{"formula": "amorphous HfO₂ film surface with an areal OH density of 6.7/nm²", "case": "reaction [CH3O3S]* + Hf(NMe2)4 → NMe2* + [CH3O3S]Hf(NMe2)3* (Hf(NMe2)4 = tetrakis(dimethylamido)hafnium) at a full inhibitor layer of methanesulfonic acid (bound by MeSO3H + OH* → CH3SO3* + H2O; 4.2 per nm²), 1.19 nm² supercell, gas pressure 10 Pa", "xc": "transition-state theory on optB88-vdW//r²SCAN+rVV10", "remark": "not checked against measurements; from a constrained structure, not a true saddle; in the adsorbed product the ligand only bridges to the surface; one patch of a glass that a learned potential made; the constraint may raise the top; the product can fall back, so it assumes a further step that takes 1 s; with estimated vibrations", "log10 of the net rate per site in s⁻¹, ignoring competing reactions (150 °C)": -29.6, "log10 of the net rate per site in s⁻¹, ignoring competing reactions (250 °C)": -27.9, "log10 of the net rate per site in s⁻¹, ignoring competing reactions (350 °C)": -26.8}
{"formula": "amorphous Si3N4 with 4.3 NH2 and 4.3 NH per nm²", "case": "reaction N-H* + Ru(EtCp)(NC4H4) → N-Ru(EtCp)* + pyrrole (Ru(EtCp)(NC4H4) = (ethylcyclopentadienyl)(pyrrolyl)ruthenium) at a full inhibitor layer of acetylacetone (enol) (bound by Hacac + NH2* → C5H7O2* + NH3; 3.4 per nm²), less one molecule per cell,, 1.16 nm² cell, gas at 10 Pa", "xc": "transition-state theory on rev-vdW-DF2//r²SCAN+rVV10", "remark": "not checked against measurements; its edge-sharing tetrahedra may be unusually reactive; one patch of a glass that a learned potential made; the slab has a lower form; with estimated vibrations", "log10 of the net rate per site in s⁻¹, ignoring competing reactions (150 °C)": -22.1, "log10 of the net rate per site in s⁻¹, ignoring competing reactions (250 °C)": -18.2, "log10 of the net rate per site in s⁻¹, ignoring competing reactions (350 °C)": -15.6}
{"formula": "amorphous SiO₂ film surface with an areal OH density of 4.1/nm²", "case": "reaction [C2H3O2]* + WCl5 → Cl* + [C2H3O2]WCl4 at a full inhibitor layer of acetic acid (bound by AcOH + OH* → C2H3O2* + H2O; 3.4 per nm²), less one molecule per cell,, 1.45 nm² supercell, gas pressure 10 Pa", "xc": "transition-state theory on rev-vdW-DF2//r²SCAN+rVV10", "remark": "not checked against measurements; an unconfirmed saddle; one patch of a glass that a learned potential made; the slab has a lower form; with estimated vibrations", "log10 of the net rate per site in s⁻¹, ignoring competing reactions (250 °C)": -7.0, "log10 of the net rate per site in s⁻¹, ignoring competing reactions (400 °C)": -5.7, "log10 of the net rate per site in s⁻¹, ignoring competing reactions (550 °C)": -4.8}
{"formula": "clean Ru(0001)", "case": "reaction Ru(tmm)(CO)3 → Ru(tmm)(CO)2* + CO* (Ru(tmm)(CO)3 = tricarbonyl(trimethylenemethane)ruthenium) at a full inhibitor layer of benzenethiol (bound by PhSH → C6H5* + S* + ½ H2; 1.9 per nm²), 1.57 nm² supercell, gas pressure 10 Pa", "xc": "transition-state theory on optB88-vdW//r²SCAN+rVV10", "remark": "not checked against measurements; from a constrained structure, not a true saddle; the inhibitors move aside, over an unknown barrier; the top may be a constrained point on the way into the layer; with estimated vibrations", "log10 of the net rate per site in s⁻¹, ignoring competing reactions (150 °C)": -4.1, "log10 of the net rate per site in s⁻¹, ignoring competing reactions (250 °C)": -3.5, "log10 of the net rate per site in s⁻¹, ignoring competing reactions (350 °C)": -3.1}
{"formula": "amorphous Al₂O₃ film surface with an areal OH density of 7.2/nm²", "case": "reaction O-H* + HfCpCl3 → O-HfCl3* + CpH (HfCpCl3 = trichloro(cyclopentadienyl)hafnium), 1.11 nm² supercell, gas pressure 10 Pa", "xc": "transition-state theory on rev-vdW-DF2//r²SCAN+rVV10", "remark": "this method missed its lab check on sticking probabilities; a higher saddle may lie on the way; includes a surface proton's move; one patch of a glass that a learned potential made; other bonds change too; the slab has a lower form; with estimated vibrations", "log10 of the net rate per site in s⁻¹, ignoring competing reactions (150 °C)": 0.9, "log10 of the net rate per site in s⁻¹, ignoring competing reactions (250 °C)": 1.8, "log10 of the net rate per site in s⁻¹, ignoring competing reactions (350 °C)": 1.0, "log10 of the net rate per site in s⁻¹, ignoring competing reactions (450 °C)": 0.4}
{"formula": "clean W(110)", "case": "reaction HfCp(NMe2)3 → Hf(C5H5)(NMe2)2* + NMe2* (HfCp(NMe2)3 = (cyclopentadienyl)tris(dimethylamido)hafnium) at a full inhibitor layer of butyl(dimethylamino)dimethylsilane (bound by SiMe2(nBu)(NMe2) → SiC8H20N* + ½ H2; 2.0 per nm²), less one molecule per cell,, 1.48 nm² supercell, gas pressure 10 Pa", "xc": "transition-state theory on rev-vdW-DF2//r²SCAN+rVV10", "remark": "not checked against measurements; from a constrained structure, not a true saddle; other bonds change too; the top may be a constrained point on the way into the layer; with estimated vibrations", "log10 of the net rate per site in s⁻¹, ignoring competing reactions (150 °C)": -7.6, "log10 of the net rate per site in s⁻¹, ignoring competing reactions (250 °C)": -7.5, "log10 of the net rate per site in s⁻¹, ignoring competing reactions (350 °C)": -7.4}